First-principles data

| Crystal | Symmetry | Functional | Remark | Result |
|---|---|---|---|---|
| UPO | No. 129 | r2SCAN | doubtful | density of electronic states g(E) within roughly 0.2 eV on either side of the Fermi level 0.641 states/eV per atom; electron spin polarization in an energy window around E_F 59.40 %; arithmetic mean of the Voigt and Reuss shear moduli 79.60 GPa; VRH Young's modulus 197.5 GPa; c11 217.1 GPa; c12 78.90 GPa |
| In₂Ga₂As₃Sb | No. 42 | SevenNet-0 (machine-learned potential) | - | formation energy per atom -0.23 eV/atom |
| FeAl₅ | No. 189 | SevenNet-0 (machine-learned potential) | - | c44 33.51 GPa; Poisson's ratio ν_H in the Hill approximation 0.339; longitudinal sound speed in the polycrystalline material 6.687 km/s; transverse acoustic velocity v_T in polycrystalline form 3.299 km/s; Debye temperature from elastic constants 453.1 K |
| V₅MnFe₄ | No. 123 | rVV10 | - | softest optical mode frequency at q = 0 (negative if unstable) 74.49 cm-1 |